crystal & symmetry & system & theory & remark & result \\
\hline
La2SiO5 & C2/c, monoclinic & - & DFT (r2SCAN) & - & e⁻ polaron eff. mass 2.9 m0 \\
Cu6KCl12 & R-3, rhombohedral & - & DFT (r2SCAN) & - & T_Curie 60 K; MFA critical temperature Tc 88 K; Weiss temperature θW 88 K \\
low-temperature monoclinic BiBaO3 & P2_1/c, monoclinic & H_i, growth conditions most conducive to defect formation & r2SCAN with HSE06 band edges & further charges may be stable & E_f(q = +1, EF = E_VBM) 0.30 eV \\
Sn3GaZr5 & P6_3/mcm, hexagonal & Vac_Sn⁰, under tin-rich conditions & DFT (r2SCAN) & - & defect formation energy (no ionic relaxation) 4.07 eV \\
AuKCO3 & Ibca, orthorhombic & - & DFT (r2SCAN) & - & main component Vzz of the EFG tensor at Au -21.0 ×10²¹ V/m²; EFG asymmetry (Au) 0.44 \\
In3Au3CuPd2 & P-62m, hexagonal & gold-197 Mössbauer spectra & DFT (r2SCAN) & - & quadrupole splitting ΔEQ of Au 0.40 mm/s; main component Vzz of the EFG tensor at Au 3.77 ×10²¹ V/m²; EFG asymmetry (Au) 0.03 \\
AuNi3La4 & Pmm2, orthorhombic & - & DFT (r2SCAN) & - & main component Vzz of the EFG tensor at Au 24.1 ×10²¹ V/m²; EFG asymmetry (Au) 0.37; Au quadrupolar coupling constant CQ (absolute value) 318 MHz; max. NQR freq. (Au) 163 MHz \\
AgGeSbO5 & C2/c & Gd on Ag's site, in the growth that favours it most & r2SCAN with HSE06 band edges & further charges may be stable & ΔHf (EF = E_VBM + Eg/2) 0.01 eV \\
Pd2CoTe4 & C2/m, monoclinic & - & DFT (r2SCAN) & - & Néel point 171 K; MFA critical temperature Tc 194 K; Weiss temperature θW 97 K; magnon bandwidth W 102 meV \\
OsK3Rb2O6 & C2/m, monoclinic & - & DFT (r2SCAN) & - & main component Vzz of the EFG tensor at Os 17.6 ×10²¹ V/m²; EFG asymmetry (Os) 0.07; Os quadrupolar coupling constant CQ (absolute value) 366 MHz; max. NQR freq. (Os) 183 MHz \\
NiMnLaSi2 & I-4m2, tetragonal & - & r2SCAN + SOC & - & orbital moment per La atom (M ∥ c) -0.004 Bohr magnetons; orbital moment per Mn atom (M ∥ c) 0.007 Bohr magnetons; orbital moment of La for a-axis magnetisation 0.000 Bohr magnetons; orbital moment of Mn for a-axis magnetisation 0.013 Bohr magnetons \\
Mn2SrAsN2 & P-1, triclinic & - & hybrid DFT (HSE06) & - & calculated band gap 0.7 eV \\
C14H13BrHgI2N4 & P-1 & - & r2SCAN+rVV10 & - & main component Vzz of the EFG tensor at Hg 23.1 ×10²¹ V/m²; EFG asymmetry (Hg) 0.32; Hg quadrupolar coupling constant CQ (absolute value) 216 MHz; max. NQR freq. (Hg) 110 MHz \\
SrGeSe2 & Pmc2_1, orthorhombic & - & HSE06 + SOC & - & Seebeck coefficient Sa of the undoped material at 600 K 22 μV/K \\
Bi2O2Te (103)/RbPrSe2 (10-11) interface & - & - & r2SCAN+rVV10 with HSE06 band edges & 4f levels left out & electron barrier from RbPrSe2 into Bi2O2Te -1.64 eV \\
Al2GaFe5 & I4/mmm, tetragonal & - & r2SCAN + SOC & - & orbital moment per Ga atom (M ∥ c) -0.003 Bohr magnetons; orbital moment per Al atom (M ∥ c) -0.003 Bohr magnetons; orbital moment of Ga for a-axis magnetisation -0.002 Bohr magnetons; orbital moment of Al for a-axis magnetisation -0.002 Bohr magnetons \\
AuBi4Te7 & P-3m1, trigonal & gold-197 Mössbauer spectra & r2SCAN+rVV10 & - & quadrupole splitting ΔEQ of Au 0.35 mm/s; main component Vzz of the EFG tensor at Au 3.27 ×10²¹ V/m²; EFG asymmetry (Au) 0.00 \\
PtNb2Zr2 & I4/mmm, tetragonal & - & DFT (r2SCAN) & - & main component Vzz of the EFG tensor at Pt -26.3 ×10²¹ V/m²; EFG asymmetry (Pt) 0.00 \\
amorphous Ge14Te46Se40 & - & - & r2SCAN with HSE06's shift & a learned potential made the glass; this method failed a lab check: Tauc gap, between like materials & calculated E_Tauc 0.903 eV \\
PdDy2BaO5 & P4/mbm, tetragonal & K_Ba, growth conditions most conducive to defect formation & r2SCAN with HSE06 band edges & further charges may be stable & E_f(q = 0, EF = E_VBM) 0.97 eV \\
MnCu2Te2 & F-43m, cubic & - & DFT (r2SCAN) & - & magnon bandwidth W 8.2 meV \\
IrCu2Cl8 & P-1, triclinic & - & r2SCAN+rVV10 & - & Cu local moment 0.63 Bohr magnetons; Ir local moment 0.36 Bohr magnetons \\
Ga2Co2YB & P4/mmm, tetragonal & - & r2SCAN + SOC & - & MAE per unit volume -0.13 MJ/m³; MAE -0.034 meV per magnetic atom \\
YCu5 (10-10) on a BiTaO4 (100) substrate & - & - & r2SCAN+rVV10 & - & dipole-induced potential shift at the interface 0.06 eV \\